r²SCAN with the RPA's correction gives a neutral Va_{C} center in hafnium tantalum carbide (HfTaC2) (R-3m) a formation energy of a neutral C vacancy including the random phase approximation correction of 1.38 eV.